First-principles data

Crystal & Case & Method & Remark & Zero-point correction to the forward barrier (with hydrogen) [eV] & Zero-point correction to the forward barrier (with deuterium) [eV] & Zero-point correction to the reverse barrier (with hydrogen) [eV] & Zero-point correction to the reverse barrier (with deuterium) [eV] & Zero-point correction to the reaction energy (with hydrogen) [eV] & Zero-point correction to the reaction energy (with deuterium) [eV] \\
\hline
V_O near the SiO$_2$/Si(001) interface & 0.0 Å into the Si from interface 1, total charge 0, reaction: Si-Si + HF → Si-F + H-Si & r²SCAN & one path at one site in one model; an end point may not be fully relaxed; more than one step, with one saddle converged; the path dips below its start; the path dips below its end; the reactants have a lower arrangement; only H's modes are counted; not checked against measurements & -0.136 & -0.096 & -0.103 & -0.073 & -0.033 & -0.023 \\
V_O defect in the interface region of a-SiO$_2$ on a-InGaZnO$_4$, interface model 2 & 1.2 Å into the amorphous InGaZnO4 from interface 1, total charge 0, reaction: the O vacancy + H2 → 2 H on its cations & r²SCAN & one path at one site in one model; the products have a lower arrangement; only H's modes are counted, with one too many at the saddle; not checked against measurements & -0.060 & -0.043 & -0.067 & -0.047 & 0.007 & 0.005 \\
near-interface As dangling-bond trap with Al, Ga and In back bonds (one of each) for Al$_2$O$_3$ on As-terminated In$_{0.5}$Ga$_{0.5}$As(001) & 1.1 Å into the In0.5Ga0.5As from interface 1, the upper As-terminated (001) face of In0.5Ga0.5As against Al2O3, total charge 0, reaction: As-H → bare As + H on a nearby anion & r²SCAN & one path at one site in one model; the end is hardly a minimum; only H's modes are counted; not checked against measurements & -0.073 & -0.052 & -0.106 & -0.075 & 0.033 & 0.023 \\
SiO2 on Si0.75Ge0.25(001) strained to Si & Si dangling bond (backed by two Si and one Ge, a centre of the Pb family) near the interface, 0.9 Å into the Si0.75Ge0.25 from interface 1, total charge 0, reaction: Si-H → bare Si + H on a nearby anion & r²SCAN & one path at one site in one model; only H's modes are counted; the same calculation in HSE06 missed its lab check & -0.070 & -0.049 & -0.137 & -0.097 & 0.067 & 0.048 \\